Calculated properties

| compound | space group | system | functional | remark | result |
|---|---|---|---|---|---|
| Rb2Cu2TiS4 | P42/mcm | Cu on Ti's site | HSE06 | - | ε(0/-) − E_v 0.79 eV; E_c − ε(0/-) 1.85 eV; ε(-/2-) − E_v 1.61 eV; E_c − ε(-/2-) 1.02 eV |
| brannerite-type CdV2O6 | - | Mo-for-vanadium substitution (Mo_V) | r²SCAN with HSE06 band edges | further charges may be stable | emission linewidth at 300 K for hole capture by the 0 charge state 0.44 eV |
| Be2SnGeP4 | I-4 | (001) surface, ending in half a plane of P over BeGe, from the bulk band edges | HSE06 | - | valence band maximum below the vacuum level 5.94 eV |
| Al2 Mg1 S4 | R-3m | Li-for-Mg substitution (LiMg), in the growth regime where the defect forms most readily | r²SCAN+rVV10 with HSE06 band edges | - | formation energy (E_F = E_g/2) 0.74 eV |
| ZB GaAs | - | Mo interstitial (Mo_i) | DD-RSH-CAM | - | ε(2+/+) − E_v 0.52 eV; E_c − ε(2+/+) 1.01 eV; ε(+/0) − E_v 0.98 eV; E_c − ε(+/0) 0.55 eV |
| BaS3 | P-421m | P on S's site, site 2c at 0 0.5 0.21, in the growth that favours it most | r²SCAN+rVV10 with HSE06 band edges | - | ΔE_f(q = +1) with the Fermi energy at the VBM 1.41 eV; ΔE_f(q = 0) with the Fermi energy at the VBM 2.03 eV; ΔE_f(q = -1) with the Fermi energy at the VBM 3.08 eV |
| CuGa0.25B0.75Se2 | I-42d | random substitutional alloy | r²SCAN | - | ΔE_mix 22.2 meV per atom; interaction parameter Ω 0.475 eV per shared site; density 5.68 g/cm3; volume in excess of the Vegard's law prediction 0.1 % |
| quartz (SiO2) | P3221 | H–F complex (H_i–F_i) | HSE06 | shallow levels aren't counted | max. stable charge state 1 e; minimum stable defect charge q -2 e |
| As2 Co2 Sr1 | I4/mmm | - | r²SCAN | - | calculated VBM–CBM gap 0.00 eV |
| As3 Sb1 Si2 Zn2 | C2 | O-for-Sb substitution (OSb) | r²SCAN with HSE06 band edges | - | ε(+/-) − E_v 0.89 eV; E_c − ε(+/-) 0.49 eV |
| minyulite (KAl2(PO4)2(OH)·4H2O) | - | (100) slab, outermost layer H, subsurface O, from the bulk band edges | r²SCAN+rVV10 | - | valence band maximum below the vacuum level 6.73 eV |
| Ba1 Ge2 Mg2 | I4/mmm | dilute solid solution of niobium | r²SCAN | it replaces Mg; with a chemical potential of -0.44 eV for the replaced atom | solution energy relative to the elemental solute 0.25 eV |
| La5 P2 Si2(100) slab | Cmce | outermost layer P, subsurface 2 La | r²SCAN+rVV10 | - | vertical relaxation of surface phosphorus (negative towards the centre of the slab) -0.13 angstrom |
| γ-SrRh2As2(103) slab | - | outermost layer Rh, subsurface As | r²SCAN | - | γ_surf 0.69 J m-2 |
| Sr(ClO4)2·4H2O | P-1 | - | r²SCAN+rVV10 | - | energy per unit area required to peel a layer from the bulk 23.0 meV/Å²; exfoliation energy 25 meV per atom; exfoliation energy of the unrelaxed monolayer 31.2 meV/Å²; ionization potential of the 2D sheet 8.10 eV; electron affinity of the monolayer 1.61 eV |
| Y6RhSb2 | P-62m | (10-10) surface, ending in Y over Sb | r²SCAN+rVV10 | - | γ_surf 1.06 J m-2 |